With DFT-PBE, we obtain for RuZrScLi (space group F-43m, cubic) a total magnetic moment per atom of 0.00 μ_B/atom.

With DFT-r2SCAN, we obtain for CuBa2Si (space group P6_3/mmc, hexagonal) a total magnetic moment per atom of 0.00 μ_B/atom.

With DFT-r2SCAN, we obtain for Li2HCl (space group R-3m, rhombohedral) a total magnetic moment per atom of 0.00 μ_B/atom.

Calculations on CsBrF2 (space group C2/m, monoclinic) with r2SCAN+rVV10 yield a total magnetic moment per atom of 0.00 μ_B/atom.

Calculations on AuAgI2 (space group P-4m2, tetragonal) with DFT-r2SCAN yield a total magnetic moment per atom of 0.00 μ_B/atom.

With DFT-r2SCAN, we obtain for MoP (space group P6_3/mmc, hexagonal) a total magnetic moment per atom of 0.00 μ_B/atom.

With r2SCAN+D4, we obtain for PBr3 (space group R-3, rhombohedral) a total magnetic moment per atom of 0.00 μ_B/atom.

With DFT-r2SCAN, we obtain for Ir7Rh2C (space group R3m, rhombohedral) a total magnetic moment per atom of 0.00 μ_B/atom.

With r2SCAN+rVV10, we obtain for InMgPO4 (space group R-3, rhombohedral) a total magnetic moment per atom of 0.00 μ_B/atom.

With DFT-r2SCAN, we obtain for Cu2PmLiAs2 (space group P-3m1, trigonal) (remark: 4f moments left out) a total magnetic moment per atom of 0.00 μ_B/atom.

Calculations on Pt3BaP (space group P4mm, tetragonal) with DFT-r2SCAN yield a total magnetic moment per atom of 0.00 μ_B/atom.

Calculations on Ti2ScN3 (space group P6_3/mmc, hexagonal) with DFT-r2SCAN yield a total magnetic moment per atom of 0.00 μ_B/atom.

With r2SCAN+rVV10, we obtain for ZrCuLiS3 (space group Cm, monoclinic) a total magnetic moment per atom of 0.00 μ_B/atom.

Calculations on NbZn2Al (space group P4/mmm) with DFT-r2SCAN yield a total magnetic moment per atom of 0.00 μ_B/atom.

Calculations on AgSbTe2 (space group P3m1, trigonal) with DFT-HSE06 yield a total magnetic moment per atom of 0.00 μ_B/atom.

Calculations on AlBaSiH (space group P3m1, trigonal) with r2SCAN+rVV10 yield a total magnetic moment per atom of 0.00 μ_B/atom.

Calculations on Hg2SbF7 (space group C2) with r2SCAN+D4 yield a total magnetic moment per atom of 0.00 μ_B/atom.

Calculations on TaO4Cl (space group Pm, monoclinic) with r2SCAN+rVV10 yield a total magnetic moment per atom of 0.00 μ_B/atom.

Calculations on ReTa3Cs2O12 (space group R3m, rhombohedral) with DFT-r2SCAN yield a total magnetic moment per atom of 0.00 μ_B/atom.

Calculations on LaRh4Be6 (space group P-6m2) with DFT-r2SCAN yield a total magnetic moment per atom of 0.00 μ_B/atom.

Calculations on TlNaSe2 (space group I4_1/amd, tetragonal) with DFT-r2SCAN yield a total magnetic moment per atom of 0.00 μ_B/atom.

With r2SCAN+rVV10, we obtain for Ba2La2N3Br (space group R-3m) a total magnetic moment per atom of 0.00 μ_B/atom.

With r2SCAN+rVV10, we obtain for MnNaAs (space group P4/nmm, tetragonal) a total magnetic moment per atom of 0.00 μ_B/atom.

With DFT-r2SCAN, we obtain for Tc2NbSb (space group Fm-3m, cubic) a total magnetic moment per atom of 0.00 μ_B/atom.

Calculations on Co3LuO6 (space group Cmcm, orthorhombic) with DFT-r2SCAN yield a total magnetic moment per atom of 0.00 μ_B/atom.

Calculations on BiNaS2 (space group Fd-3m, cubic) with DFT-r2SCAN yield a total magnetic moment per atom of 0.00 μ_B/atom.

Calculations on Re4V3Si (space group R-3m, rhombohedral) with DFT-r2SCAN yield a total magnetic moment per atom of 0.00 μ_B/atom.

Calculations on Pt3NaB2 (space group P6/mmm, hexagonal) with DFT-r2SCAN yield a total magnetic moment per atom of 0.00 μ_B/atom.

Calculations on SnSr3Li2Sb4 (space group I-42d, tetragonal) with DFT-r2SCAN yield a total magnetic moment per atom of 0.00 μ_B/atom.

With DFT-r2SCAN, we obtain for ScPa3N6 (space group R-3) a total magnetic moment per atom of 0.00 μ_B/atom.

Calculations on BiPO4 (space group P21/m) with r2SCAN+rVV10 yield a total magnetic moment per atom of 0.00 μ_B/atom.

Calculations on SrGeN2 (space group I-42d, tetragonal) with DFT-r2SCAN yield a total magnetic moment per atom of 0.00 μ_B/atom.